Computed values

an extra O atom in amorphous Ta50C25N25, in one cell, at the highest saddle of the easiest endless path, with nearby atoms Ta 1.94, Ta 2.16, Ta 2.17 Å away, without zero-point energy by PBEsol on rescaled r2SCAN geometries (remark: not checked against measurements; for H in metallic glasses such barriers are mostly above the measured ones; a learned potential made the glass) → activation energy for permeation per atom relative to triplet O₂ gas -1.54 eV
excess nitrogen atom in a-WN, in one cell, at the highest saddle of the easiest endless path, with nearby atoms N 1.75, W 1.86, W 1.93 Å away, without zero-point energy by PBEsol on rescaled r2SCAN geometries (remark: not checked against measurements; exchange with the host's own atoms wasn't searched, and may be easier; for H in metallic glasses such barriers are mostly above the measured ones; a learned potential made the glass) → activation energy for permeation per atom relative to N₂ gas 1.74 eV, activation energy for diffusion 2.36 eV